DFT (PBEsol) predicts that the (112̄0) surface plane of Al2 Si2 Sr1 (space group P3̄m1) (thickness t = 4.2 Å) has a surface energy of 0.9 J m-2.

HSE06 hybrid DFT gives the (112̄0) surface plane of Br1 K1 O3 (space group R3m) (thickness t = 11.8 Å) a computed electronic band gap of 5.6 eV.

DFT (PBEsol) predicts that a neutral Nb-on-Ta antisite defect (Nb_Ta) in ordered Ta₀.₅Nb₀.₅Ru₃ (space group P4/mmm) (relative to the pure elements, supercell of 32 atoms) has a formation energy of 0.2 eV.

DFT (PBEsol) gives the (100) surface plane of Nb1 O5 Ta1 (space group Pmn2₁) (thickness t = 3.8 Å) a computed minimum direct band gap of 2.773 eV.

DFT (PBE) predicts that the (112̄0) surface plane of wurtzite boron nitride (thickness t = 6.4 Å) has an E_vac − E_CBM of 2.7 eV. In experiments on BN (cubic, F-43m), the electron affinity is -0.3 eV.

DFT (PBE) predicts that Al3InO6 (space group Cm) has an average volume per atom of 11 Å3/atom.

HSEsol gives the (112̄0) surface plane of ordered AlAs₀.₅Sb₀.₅ (space group P3m1) (thickness t = 6.3 Å) an E_vac − E_CBM of 4.4 eV.

MACE-MPA-0+D3(BJ) (machine-learned potential) gives ordered Hf₂.₅Zr₀.₅SiO₈ (space group I4̄m2) a ΔE_f of -3.6 eV per atom.

DFT (PBEsol) predicts that ordered In₀.₅Ga₀.₅Sb (space group Cm) has a length of lattice vector a of 6.323 Å, a b lattice parameter of 5.722 Å, a lattice constant c of 6.258 Å, a crystal density of 7.161 g/cm^3, an average nearest-neighbour interatomic distance of 2.845 Å and a cell angle beta (conventional cell) of 118.7 deg.

PET-OMat-S (machine-learned potential) predicts that ordered YAl₁.₅In₀.₅N₃ (space group C2/m) has a ΔE_f of -1.0 eV per atom.

SCAN predicts that the (112̄0) surface plane of Ba2 Cl1 P1 (space group R3̄m) (thickness t = 9.2 Å) (remark: doubtful: it includes the strain energy of another functional's geometry) has a surface energy of 0.6 J m-2.

vdW-DF predicts that a sheet of YBr (space group P-3m1) (1 layer) (remark: doubtful: it includes the strain energy of another functional's geometry) has a ΔE_f of -1.4 eV per atom.

HSE06 hybrid DFT gives Se substituting for Sb (Se_Sb) in Na3As-type rubidium antimonide (1 out of 6) (remark: doubtful) a total spin moment per cell of 1 μ_B.

SevenNet-0 (machine-learned potential) gives Co1 Ni3 Pd4 (space group R3̄m) a stiffness matrix element C44 of 45.10 GPa, a largest normal-mode wavenumber at the simulation cell's Brillouin-zone center of 235.7 1/cm, an alloy formation enthalpy from the R3̄m parent compounds CoPd and NiPd of 7.872 meV/atom, a ν_VRH of 0.354, a longitudinal wave speed c_L in a polycrystal of 4.731 km/s and a polycrystalline transverse sound velocity of 2.247 km/s.

DFT (PBE) predicts that the (112̄0) surface plane of ordered Ga₀.₂₅Al₀.₇₅Sb (space group R3m) (thickness t = 8.8 Å) has a surface energy of 0.5 J m-2.

DFT (PBE) predicts that a neutral Hf monovacancy (V_Hf) in C1 Hf2 O1 (space group R3̄m) (relative to the pure elements, supercell of 28 atoms) (remark: doubtful: it includes the strain energy of another functional's geometry) has a formation energy of 1.9 eV.

r2SCAN meta-GGA gives Pb substituting for Na (Pb_Na) (site 2 of 3) in Na2 O3 Ta1 (space group C2/m) (1 out of 12) a length of lattice vector a of 5.558 Å, a b lattice parameter of 9.135 Å, a lattice constant c of 5.971 Å, an average bond length at the dopant site (6 nearest neighbors) of 2.481 Å and a volumetric strain based on volume per atom of 3.325 %.

DFT (PBE) predicts that hafnium orthosilicate (HfSiO₄) (space group I4̄m2) has a computed electronic band gap of 4.1 eV. When HfSiO4 (amorphous) is measured, the band gap is 6.0 eV.

PET-OMat-S (machine-learned potential) gives Al3 Co1 Ti2 (space group Pmm2) a G_H of 60.07 GPa, a Young's modulus (Voigt–Reuss–Hill average) of 154.5 GPa and a ν_VRH of 0.286.

DFT (PBE) predicts that ditantalum silicide (Ta₂Si) (space group I4/mcm) has a length of lattice vector a of 6.195 Å, a lattice constant c of 5.080 Å, a crystal density of 13.28 g/cm^3, an average nearest-neighbour interatomic distance of 2.609 Å and a minimum atomic pair distance r_min of 2.540 Å. In the lab, Ta2Si (I4/mcm) shows a = 6.157 Å (tetragonal) and a density of 13.54 g/cm³ (tetragonal, X-ray density).

r2SCAN meta-GGA gives a (0001) film of ruthenium metal (Ru) (thickness t ≈ 8 Å) an electronic density of states near the Fermi level (within about 0.2 eV) of 1.163 states/eV per atom.

HSE06 hybrid DFT predicts that ordered Sc₀.₅In₀.₅N (space group Pmmn) has a computed minimum direct band gap of 3.226 eV.

AM05 predicts that ordered MgSi₀.₅Ge₀.₅O₃ (space group Cm) (remark: doubtful: it includes the strain energy of another functional's geometry) has an alloy formation enthalpy from the C2/m parent compounds MgGeO₃ and MgSiO₃ of 8.423 meV/atom.

MACE-MPA-0 (machine-learned potential) predicts that Sr3TaNb2O9 (space group P-3m1) has a polycrystalline transverse sound velocity of 3.449 km/s and a Debye characteristic temperature from elastic data of 482.0 K.

DFT (PBEsol) predicts that ordered Hf₀.₅Zr₀.₅Se₂ (space group R3̄m) has a ΔE_f of -1.1 eV per atom.

DFT (PBE) gives a (110) film of Co1 Ga1 (approximately 12 Å thick, with Hf on the outermost Ga sites) a work function φ of 4.2 eV.

DFT-LDA gives the (101̄0) surface plane of Mo2 Ni3 P1 (space group P6₃/mmc) (thickness t = 4.1 Å) an electronic density of states near the Fermi level (within about 0.2 eV) of 1.238 states/eV per atom.

DFT (PBEsol) predicts that Fe6Ga2C (space group P4/mmm) has a length of lattice vector a of 3.742 Å and a lattice constant c of 6.964 Å.

PET-OMat-S+D3(BJ) (machine-learned potential) gives a sheet of Mo2 O11 Ta2 (space group R3̄m) (2 ML) a cleavage energy E_cl of 0.4 J m-2.

PET-OMAD-S (machine-learned potential) predicts that TiNbAl6 (space group Cmmm) has a bulk modulus B_0 of 108 GPa.

DFT (PBEsol) gives Mn substituting for Cu (Mn_Cu) in fluorite-type Al₂Cu (1 out of 8) a length of lattice vector a of 5.743 Å, an average bond length at the dopant site (8 nearest neighbors) of 2.454 Å and a volumetric strain based on volume per atom of 0.611 %.

PET-OMat-S (machine-learned potential) predicts that Fe1 Mn1 Te2 (space group P3̄m1) (remark: without LO-TO splitting) has a highest Γ-point phonon frequency of 202 1/cm.